Calculated properties

The Ni_Zr defect in m-zirconium oxide (overall spin moment 2 μB when the defect charge is 0, 1 μB when it is -1) was studied in r²SCAN (remark: the same atoms are lower as another defect; the spin is unsure; such energies were too low in their lab check), where its vertical emission energy if radiative (electron capture at charge 0) equals 2.70 eV.